DFT results

V₂Pd₂Pt (Cmmm, #65) by r²SCAN -> occupation n_3d per V atom 3.8, EF-referenced center of mass of the occupied V 3d partial DOS -1.85 eV, occupation n_4d per Pd atom 9.3, EF-referenced center of mass of the occupied Pd 4d partial DOS -3.25 eV, occupation n_5d per Pt atom 8.8, EF-referenced center of mass of the occupied Pt 5d partial DOS -4.37 eV
RbTmMgTe₃ (Cmcm, #63) by r²SCAN+rVV10 -> electron density-of-states effective mass 0.62 m0, effective conduction band density of states (300 K) 1.2e+19 cm⁻³, energy distance from the lowest conduction band to the next 0.24 eV, hole effective mass 0.58 m0, valence-band density-of-states effective mass 0.88 m0, valence-band effective DOS at 300 K 2.1e+19 cm⁻³
Sr2PdRhN2 (Pmmm) by r²SCAN (remark: metallic, and in good metals electrons carry most of the heat) -> bulk/shear modulus ratio 2.16, longitudinal wave speed cL 5.15 km s⁻¹, vt 2.76 km s⁻¹, average sound speed v_avg 3.08 km s⁻¹, θ_Debye 346 K, amorphous limit of the lattice thermal conductivity 0.85 W/(m·K)
TiMn₃Co₄ (Im3̄m, #229) by r²SCAN -> real dielectric function ε1(633 nm) 16, imaginary part of the dielectric constant at a wavelength of 633 nm 17
C₆H₁₆F₄N₂Si (P2₁, #4) by r²SCAN+rVV10 -> bulk/shear modulus ratio 2.08, longitudinal wave speed cL 3.92 km s⁻¹, vt 2.12 km s⁻¹, average sound speed v_avg 2.37 km s⁻¹, θ_Debye 355 K, amorphous limit of the lattice thermal conductivity 1.2 W/(m·K)
C₁₄H₁₂N₄O₄ (P1̄, #2) by r²SCAN+rVV10 -> electron effective mass at 13° from the b axis 2.0 m0, me* (15° from [001]) 4.2 m0, effective mass of conduction electrons along a direction inclined 11° to the reciprocal lattice vector a* 17 m0
C₁₄H₂₈N₂O₄ (P1̄, #2) by r²SCAN+rVV10 -> principal EFG component Vzz at the N site 2.68 ×10²¹ V/m², EFG asymmetry parameter η at the N site 0.45, N quadrupolar coupling constant CQ (absolute value) 1.33 MHz, highest N NQR frequency 1.14 MHz
La2Cu3AgGe4 (P-4m2) by r²SCAN -> reflectance at 450 nm 51 %, reflectance at 550 nm 51 %, reflectance at 633 nm 52 %, reflectance at 650 nm 51 %